Calculated properties

compound & system & theory & remark & zero-point energy correction to the forward activation energy, with hydrogen [eV] & forward-barrier shift from zero-point motion with deuterium [eV] & ZPE correction to the reverse activation energy (H) [eV] & zero-point vibrational energy correction to the reverse activation barrier, deuterium isotope [eV] & reaction ZPE change, products minus reactants, with ¹H [eV] & ΔZPE of reaction for D [eV] \\
\hline
oxygen vacancy (V_O) close to the interface between amorphous Al$_2$O$_3$ and amorphous InGa$_3$Zn$_2$O$_8$ & 6.7 Å into the amorphous InGa3Zn2O8 from interface 2, total charge +1, reaction: H in the O vacancy → the vacancy + H on a nearby anion & r²SCAN & one path at one site in one model; an end point may not be fully relaxed; more than one step, with one saddle converged; the path dips below its end; the products have a lower arrangement; only H's modes are counted; not checked against measurements & -0.049 & -0.034 & -0.170 & -0.120 & 0.122 & 0.086 \\
oxygen vacancy (V_O) close to the interface between amorphous HfO$_2$ and amorphous In$_2$O$_3$ & 0.3 Å into the amorphous In2O3 from interface 2, total charge 0, reaction: the O vacancy + H2 → 2 H on its cations & r²SCAN & one path at one site in one model; an end point may not be fully relaxed; only H's modes are counted; not checked against measurements & -0.159 & -0.112 & -0.077 & -0.055 & -0.081 & -0.058 \\
a Si dangling bond (backed by three C) near the interface of SiO2 on the polar faces of 4H-SiC (model 3) & 0.6 Å into the 4H-SiC from interface 1, the Si face, (0001), of 4H-SiC against SiO2, total charge +1, reaction: Si-H + H in a bond of the channel → bare Si + H2 & r²SCAN & one path at one site in one model; only H's modes are counted; the same calculation in HSE06 missed its lab check & -0.103 & -0.073 & 0.019 & 0.014 & -0.122 & -0.086 \\
regular O atom near the a-SiO$_2$/a-InGaZnO$_4$ interface & 4.3 Å into the amorphous InGaZnO4 from interface 2, total charge +1, reaction: O-H → H on another O, sought towards the channel's middle & r²SCAN & one path at one site in one model; the products have a lower arrangement; only H's modes are counted; not checked against measurements & -0.138 & -0.098 & -0.131 & -0.092 & -0.008 & -0.005 \\
an O vacancy near the interface of amorphous Al2O3 on amorphous In3GaZn2O8 & 0.6 Å into the amorphous In3GaZn2O8 from interface 2, total charge 0, reaction: the O vacancy + H2 → 2 H on its cations & r²SCAN & one path at one site in one model; more than one step, with one saddle converged; the products have a lower arrangement; a lower spin state wasn't relaxed; only H's modes are counted; not checked against measurements & -0.061 & -0.043 & -0.063 & -0.045 & 0.002 & 0.002 \\
regular O atom near the a-Al$_2$O$_3$/a-InGaZnO$_4$ interface & 5.1 Å into the amorphous Al2O3 from interface 1, total charge +1, reaction: O-H → H on another O, sought towards the channel's middle & r²SCAN & one path at one site in one model; only H's modes are counted; not checked against measurements & -0.126 & -0.089 & -0.112 & -0.079 & -0.013 & -0.010 \\
an O vacancy near the interface of HfO2/SiO2 on Si(001) & 4.5 Å into the amorphous HfO2 from interface 2, the first interface of SiO2 with HfO2, total charge 0, reaction: the O vacancy + H2 → 2 H on its cations & r²SCAN & one path at one site in one model; only H's modes are counted; not checked against measurements & -0.048 & -0.034 & -0.064 & -0.045 & 0.015 & 0.011 \\
a Si dangling bond (backed by three O) near the interface of SiO2 on Si0.75Ge0.25(001) strained to Si & 3.6 Å into the amorphous SiO2 from interface 2, total charge 0, reaction: Si-Cl + H2O → Si-OH + HCl & r²SCAN & one path at one site in one model; the reactants have a lower arrangement; only H's modes are counted, with one too many at the saddle; not checked against measurements & -0.008 & -0.006 & 0.100 & 0.071 & -0.108 & -0.076 \\
regular Si-N bond near the interface of nitrided SiO2 on Si(001) & 1.5 Å into the amorphous SiO2 from interface 1, total charge 0, reaction: Si-N + HF → Si-F + H-N & r²SCAN & one path at one site in one model; may include a change elsewhere in the stack; only H's modes are counted, with one too many at the saddle; not checked against measurements & 0.020 & 0.014 & -0.011 & -0.008 & 0.030 & 0.021 \\